α-AlF<sub>3</sub>(01-12) decorated with a single added AlF<sub>3</sub> unit, reaction Al* + F* + CH3COOH(g) → Al(CH3COO)* + HF(g) at the added Al atom (originally bonded to 5 F), surface unit cell of 1.92 nm² by rev-vdW-DF2//r²SCAN+rVV10 (remark: not checked against measurements; a state may be metastable) -> ΔE<sub>rxn</sub> for the ligand-uptake step -0.47 eV